Simulation summary

crystal  space group  system  theory  remark  result
the gas-phase dissociation C5Me5 → C10H14 (SMILES C=C1C(C)=C(C)C(C)=C1C) + H  -  parent molecule: pentamethylcyclopentadienyl radical  r²SCAN-D4//ωB97X-D3(BJ)  not checked against measurements  energy required to break the bond at T = 0 K 2.32 eV
reaction CH2CC* + O* → CHCC* + OH* on the Rh(211) surface  -  -  harmonic transition-state theory on rev-vdW-DF2  this method missed its lab check on barriers  log₁₀(k1/s⁻¹), forward step, per site with θ = 1 for each adsorbed reactant, T = 200 °C 1.1; log₁₀(k1/s⁻¹), forward step, per site with θ = 1 for each adsorbed reactant, T = 300 °C 3.2; log₁₀(k1/s⁻¹), forward step, per site with θ = 1 for each adsorbed reactant, T = 400 °C 4.6; log10 of the reverse rate coefficient in s⁻¹ per surface site at 300 °C, for unit coverages of the reacting species 4.1
gallium(III) nitride  -  interstitial W atom, net spin 0 μB at charge +4 and 1 μB at charge +3, in a metastable form at charge +3  DD-r²SCAN + one-dimensional multiphonon theory with HSE06 coupling  the carrier changes its orbital on the way; from an extrapolated curve; other routes probably dominate; such values missed their lab check badly, and real capture can be far faster  σn (direct multiphonon, 300 K, q = +4) 5.8e-17 cm²
CH3CH(CH3)NCHCNCH(CH3)CH3(ads) on CoSi(100) with Co/Si termination  -  -  RPBE//rev-vdW-DF2  the same calculation in rev-vdW-DF2 missed its lab check  formation energy (gas-phase references: CH4, NH3, H2) 9.06 eV
4H-SiC  P63mc  Sb on C's site, 4H polytype, hexagonal (h) C site, charge +1, no free-carrier scattering, 1e20 defects/cm³  PBEsol (partly with r²SCAN force constants) + T-matrix and Boltzmann transport  the same calculation in r2SCAN missed its lab check on dopants that give free carriers; the defect's scattering is probably a little low; from a small supercell, whose images affect the defect strongly  mode-averaged phonon-defect scattering rate at 2 THz with only the interatomic force constants (IFCs) perturbed 0.12 ns⁻¹; mode-averaged phonon-defect scattering rate at 3 THz with only the interatomic force constants (IFCs) perturbed 0.63 ns⁻¹; mode-averaged phonon-defect scattering rate at 4 THz with only the interatomic force constants (IFCs) perturbed 2.2 ns⁻¹; mode-averaged phonon-defect scattering rate at 6 THz with only the interatomic force constants (IFCs) perturbed 26 ns⁻¹; mode-averaged phonon-defect scattering rate at 8 THz with only the interatomic force constants (IFCs) perturbed 170 ns⁻¹; mode-averaged phonon-defect scattering rate at 12 THz with only the interatomic force constants (IFCs) perturbed 82 ns⁻¹
reaction Mo(PhEt)2* → Mo(cyclo[C(CHCH3)CHCHCHCHCH])(PhEt)* + H* on Mo(110) precovered with 1.1 PhEt per nm²  -  1.75 nm² cell, PhEt: ethylbenzene  harmonic transition-state theory on optB88-vdW//rev-vdW-DF2  the same calculation in rev-vdW-DF2 missed its lab check on clean surfaces' barriers; may be too fast, as any rise to the separated fragments isn't counted  log10 of the rate constant of the forward reaction in s⁻¹ at 200 °C 11.1; log10 of the rate constant of the forward reaction in s⁻¹ at 300 °C 11.4; log10 of the rate constant of the forward reaction in s⁻¹ at 400 °C 11.7
non-crystalline In–Ga–Zn oxide with [In]:[Ga]:[Zn] = 1:2:1  -  H atom (neighbours Ga at 1.74 Å (which has 3 O), In at 1.90 Å (5 O); nearest O at 2.46 and 2.52 Å) at an O vacancy holding one H (charge +1; as H on metal; the missing O was bonded to 1 In and 2 Ga; nearest metals Ga at 1.9 Å, In at 2.0 Å, Ga at 2.9 Å, In at 3.1 Å and Zn at 3.3 Å)  r²SCAN  such values missed their lab check, which had only other elements; a learned potential made the glass; includes a lasting rearrangement of the glass  ²H quadrupolar coupling constant (C_Q) 0.074 MHz; ηQ 0.03
gas-phase dissociative electron attachment e⁻ + Nb(NtBu)Br → NbBr⁻ + NtBu  -  -  r²SCAN-D4//ωB97X-D3(BJ)  not checked against measurements; a ground state's spin is unsure  thermodynamic threshold energy at 0 K 4.04 eV
tantalum metal  Im-3m  bound vacancy–fluorine pair, F next to 5 Ta, including the vacancy's formation, F taken from HF with release of H2  RPBE on rescaled r²SCAN geometries  not checked against measurements  E_sol (no ZPE) 2.62 eV; zero-point-corrected dissolution energy (zero-point term from r²SCAN) 2.56 eV
clean monoclinic HfO2(-111) surface  -  surface Hf atom (bonded to 6 O, and to N of the adsorbate; 1.2 Å below the adsorbate-free surface's top heavy atom) beside reacted SiMe3(NHSiMe3) (split into C3H9Si (on O) and C3H10NSi (on Hf)), coverage 0.76 per nm²  r²SCAN on r²SCAN+rVV10 geometries  other products may be lower  ground-state Bader charge of Hf 2.61 e; Q_Bader of Hf (final state, incl. core-hole charge) 2.73 e
vacuum-separated Hf0.5Zr0.5O2 (111) slab containing 5 cation planes and constructed from the non-centrosymmetric orthorhombic structure (space group Pca2_1)  -  polar axis c, Hf and Zr in alternate planes, at +1.5% biaxial strain, with 1 × (OH⁻ added on the positive face and H⁺ added on the negative face) per 47 Å² cell  r²SCAN+rVV10  not checked against measurements  (d_1,2 − d_bulk)/d_bulk for cation planes numbered from the +P face 0.6 %; (d_2,3 − d_bulk)/d_bulk for cation planes numbered from the +P face -0.3 %; (d_3,4 − d_bulk)/d_bulk for cation planes numbered from the +P face 0.1 %; (d_4,5 − d_bulk)/d_bulk for cation planes numbered from the +P face -0.4 %
amorphous Si3N4 film surface with NH2 and NH site densities of 4.3 and 4.3 nm⁻², respectively  -  (cyclopentadienyl)tris(dimethylamido)hafnium adsorbed on a full inhibitor layer of acetylacetone (enol) (bound by Hacac + NH2* → C5H7O2* + NH3; 3.4 per nm²), 1.16 nm² cell  HSE06-D3(BJ)//r²SCAN+rVV10  not checked against measurements; one patch of a glass that a learned potential made; the slab has a lower form  molecular E_ads, negative for exothermic adsorption -0.61 eV